First-principles data

compound	space group	method	first-neighbor distance r(Mo–Fe) [Å]	first-neighbor distance r(W–Fe) [Å]	closest Mo–Mo contact distance [Å]
WMo2Fe	Cmm2	r2SCAN	2.61	2.61	2.68